Computed values

In3Ga2P3As2 (Imm2)
functional: LDA
calculated smallest direct gap: 0.412 eV

roquesite (copper indium disulfide), (001) in-plane biaxial strain of -1.5%
functional: HSE
calculated smallest direct gap: 1.211 eV
measured: unstrained CuInS2 (chalcopyrite, I-42d): band gap 1.53 eV (300 K)

Rb2NaAuO (P4/mmm)
functional: HSE
calculated smallest direct gap: 1.761 eV

NaCdPS4 (I-4)
functional: DSH
calculated smallest direct gap: 5.444 eV

Al6P5As (C222), +2.4% [010] uniaxial strain
functional: PBEsol+D3(BJ)
calculated smallest direct gap: 1.316 eV

Cs2OsO2F4 (C2/m)
functional: HSE
calculated smallest direct gap: 3.246 eV

ZrPtS3Te (P3m1), (0001) in-plane biaxial strain of +0.5%
functional: LDA (VWN)
remark: doubtful: the gap is so narrow that the bands may be crossed or inverted
calculated smallest direct gap: 0.514 eV

Mg2Zn2SSe3 (R3m), same cell size and shape as Cd2Zn2SSe3
functional: HISS+SOC
calculated smallest direct gap: 2.855 eV

Ba2MgSe2Cl2 (I4/mmm), same cell size and shape as Ba2MgS2Cl2
functional: r²SCAN
calculated smallest direct gap: 2.865 eV

InGa2Al3As6 (P3m1)
functional: HISS+SOC
calculated smallest direct gap: 1.449 eV

MgBiO3 (R-3)
functional: HISS+SOC
calculated smallest direct gap: 2.515 eV

ordered ZnS0.5Se0.5 (I-42d)
functional: HSE
calculated smallest direct gap: 2.838 eV